Computed values

Compound, Space group, Case, Theory, Remark, Result, measured
monoclinic Pb2ZnO2BrCl, Cm, -, DFT (LDA), -, volume 19.5 Å³/atom, -
orthorhombic NbMo intermetallic, Imma, -, r2SCAN+rVV10, -, density of states within about 0.4 eV of the Fermi level 0.681 states/eV per atom, -
BiY3Se6, Pm, -, rVV10, -, volume 29.2 Å³/atom, -
rhombohedral BeZnSeTe, R3m, under uniaxial strain of +1.5% in the [1-100] direction, DFT (r2SCAN), -, "energy relative to the unstrained cell 1.458 meV/atom; uniaxial stress, positive in tension 1.411 GPa", -
monoclinic indium monoselenide, -, -, DFT (LDA), -, volume 24.5 Å³/atom, -
orthorhombic Zn2Sn2SSe2Te, Pmm2, -, r2SCAN+SOC, -, calculated band gap 0.00 eV, -
hexagonal hafnium molybdenum boride (HfMoB4), P6/mmm, -, DFT (r2SCAN), -, calculated band gap 0.00 eV, -
tetragonal MoPtNi2 intermetallic, I-4m2, -, DFT (r2SCAN), -, volume 12.8 Å³/atom, -
1T-tin diselenide, -, biaxially strained by -1.5% in the (0001) plane, DFT (LDA), -, calculated smallest direct gap 1.011 eV, "unstrained SnSe2 (CdI2 type, P-3m1): smallest direct gap 1.62 eV (single crystal, 300 K, forbidden direct transitions, optical absorption edge)"
cubic ScNbV4 intermetallic, F-43m, -, HSE12, -, calculated band gap 0.00 eV, -
monoclinic Ge2STe, Cm, "+1% biaxial strain in (001), no Poisson relaxation", hybrid DFT (HSE06), -, "calculated smallest direct gap 1.166 eV; energy relative to the unstrained cell 1.184 meV/atom; mean in-plane stress, positive in tension 0.753 GPa", -
orthorhombic magnesium cadmium zinc telluride (Mg2Cd3ZnTe6), C222, -, DFT (r2SCAN), -, hole mass (harmonic mean over directions) 0.319 m_e, -
orthorhombic potassium niobate, -, sheared by +1.12% between the [001] and [100] axes, GW (G₀W₀@r2SCAN), -, calculated band gap 3.58 eV, -
tetragonal barium lutetium silver oxide (Ba2LuAgO4), P4/mmm, -, MACE-MPA-0+D3(BJ) (machine-learned potential), -, formation energy -2.64 eV/atom, -
orthorhombic zirconium tin oxide (ZrSn3O8), Pmmm, -, PBE0, -, calculated band gap 4.10 eV, -
tetragonal TaRhCoZn intermetallic, I-4m2, -, DFT (PBEsol), without LO-TO splitting, highest zone-center phonon 229 cm-1, -